bare Co(0001) surface, Cl atom (bonded to 3 Co of the surface; one of 2 alike) of reacted Cl2 (split into 2 × Cl (on Co)), surface coverage 1.19 nm⁻²
functional: r²SCAN+rVV10
remark: other products may be lower
minimum Cl–Co bond distance to the substrate: 2.33 angstrom
longest Cl–Co(surf) bond length: 2.34 angstrom
height along the surface normal, measured from the adsorbate-free slab's topmost heavy atom: 1.9 angstrom